Relaxed structures from a DFT study of the aqueous cleavage of the Si-Ge bond of Si(OH)3-Ge(SiH3)3 (a cluster model of SiGe) by F⁻; 3 further explicit waters

They can include metastable forms and fragments. Learned potentials proposed many of the starting structures.

The reactants' complex (1 F, 1 Ge, 18 H, 6 O and 4 Si atoms, charge -1, singlet), relaxed in B3LYP-D4 in a continuum of water:
30
pbc="F F F"
O -2.05 -0.329 0.11
Si -0.446 -0.005 -0.027
O 0.119 -0.262 -1.543
O -0.21 1.567 0.411
Ge 0.671 -1.495 1.456
Si 0.357 -3.758 0.766
Si 3 -0.971 1.421
Si -0.161 -1.22 3.676
F 0.552 1.753 -3.024
O -3.553 1.065 -1.643
O 1.739 2.823 -0.991
O -1.787 2.818 -2.725
H -2.65 0.164 -0.516
H 0.287 0.521 -2.159
H 0.538 2.064 -0.014
H 0.857 -3.952 -0.621
H -1.087 -4.114 0.796
H 1.085 -4.7 1.658
H 3.557 -1.17 0.056
H 3.217 0.448 1.809
H 3.763 -1.831 2.363
H 0.555 -2.105 4.633
H 0.014 0.187 4.126
H -1.61 -1.551 3.734
H -3.86 0.482 -2.354
H -2.92 1.694 -2.081
H 1.631 3.786 -1.006
H 1.342 2.497 -1.848
H -0.883 2.421 -2.885
H -2.067 3.176 -3.58

The products' complex (1 F, 1 Ge, 18 H, 6 O and 4 Si atoms, charge -1, singlet), relaxed in B3LYP-D4 in a continuum of water:
30
pbc="F F F"
O 0.77 -0.783 -1.928
Si 2.285 -0.515 -1.59
O 2.681 1.055 -1.249
O 2.924 -1.448 -0.403
Ge -0.813 1.53 0.863
Si -1.314 3.402 2.264
Si -2.831 0.612 -0.031
Si 0.348 -0.126 2.141
F 3.246 -0.763 -2.889
O -0.537 -2.905 -1.185
O -0.74 1.069 -3.065
O 1.643 -3.783 0.16
H -0.16 0.377 -2.628
H 2.069 1.537 -0.673
H 2.476 -2.307 -0.189
H -0.07 3.982 2.836
H -2.019 4.464 1.498
H -2.19 2.972 3.386
H -2.568 -0.656 -0.756
H -3.763 0.324 1.092
H -3.493 1.57 -0.954
H 0.233 -1.467 1.519
H -0.254 -0.187 3.499
H 1.785 0.223 2.281
H -1.262 -2.604 -0.616
H -0.059 -2.06 -1.473
H -0.699 1.827 -2.465
H 0.078 2.035 -0.294
H 0.773 -3.546 -0.259
H 1.461 -3.83 1.11

An intermediate (1 F, 1 Ge, 18 H, 6 O and 4 Si atoms, charge -1, singlet), relaxed in B3LYP-D4 in a continuum of water:
30
pbc="F F F"
O -3.594 1.754 -0.326
Si -2.537 0.844 -1.155
O -1.153 1.588 -1.545
O -2.317 -0.585 -0.408
Ge 0.918 -1.394 -0.059
Si 2.282 -3.216 0.73
Si 2.725 0.159 -0.421
Si 0.813 -2.13 -2.355
F -3.257 0.551 -2.567
O -0.437 0.885 2.175
O 0.037 2.94 0.417
O -3.086 1.676 2.297
H -3.47 1.772 0.665
H -0.673 2.114 -0.843
H -1.388 -0.866 -0.202
H 1.511 -4.494 0.833
H 2.809 -2.966 2.108
H 3.487 -3.553 -0.092
H 2.308 1.313 -1.276
H 3.959 -0.385 -1.073
H 3.203 0.776 0.857
H -0.046 -3.346 -2.514
H 0.19 -1.096 -3.237
H 2.108 -2.483 -3.019
H -0.205 0.119 1.597
H 0.081 0.76 2.985
H -0.021 2.266 1.135
H 0.985 3.064 0.257
H -2.145 1.379 2.329
H -3.086 2.555 2.705

An intermediate (1 F, 1 Ge, 18 H, 6 O and 4 Si atoms, charge -1, singlet), relaxed in B3LYP-D4 in a continuum of water:
30
pbc="F F F"
O -1.653 -0.678 1.542
Si -0.515 -1.52 0.523
O -1.671 -1.787 -0.688
O -0.295 -2.754 1.646
Ge 0.947 0.39 0.47
Si 0.494 1.882 -1.342
Si 3.209 -0.308 0.148
Si 0.878 1.713 2.457
F 0.708 -2.341 -0.548
O 0.975 -1.86 -3.207
O -3.107 0.416 -1.64
O -2.873 1.646 0.885
H -2.398 -1.227 1.835
H -1.33 -2.281 -1.448
H 0.321 -3.437 1.345
H 1.64 2.807 -1.565
H -0.71 2.716 -1.089
H 0.275 1.134 -2.611
H 3.443 -0.771 -1.247
H 3.562 -1.428 1.062
H 4.17 0.799 0.413
H 1.97 2.726 2.482
H -0.412 2.446 2.579
H 1.031 0.864 3.671
H 0.906 -2.005 -2.239
H 0.729 -0.93 -3.327
H -2.611 -0.384 -1.356
H -3.086 0.979 -0.836
H -2.224 2.363 0.93
H -2.373 0.83 1.154

A reactant or product on its own (1 Ge, 12 H, 3 O and 4 Si atoms, singlet), relaxed in B3LYP-D4 in a continuum of water:
20
pbc="F F F"
O 0.688 -0.786 2.591
Si 1.306 -0.841 1.064
O 1.676 -2.378 0.6
O 2.798 -0.146 0.975
Ge -0.322 0.211 -0.314
Si -2.354 -1.042 -0.226
Si -0.7 2.427 0.498
Si 0.509 0.283 -2.552
H 1.2 -1.163 3.326
H 0.96 -3.03 0.549
H 2.882 0.796 1.188
H -2.115 -2.44 -0.671
H -2.881 -1.069 1.163
H -3.38 -0.432 -1.111
H -1.266 2.38 1.871
H -1.651 3.151 -0.385
H 0.579 3.183 0.537
H 0.765 -1.093 -3.05
H 1.781 1.051 -2.602
H -0.475 0.938 -3.451
